Simulation summary

Pt at the Σ11 (113)[1-10] symmetric tilt grain boundary in fcc Rh, substituting for Rh 1.3 Å from the boundary plane, one solute atom per 0.84 nm² by r2SCAN (remark: this method missed its lab check) -> E_seg relative to a substitutional site in bulk Rh (negative if bound) -0.03 eV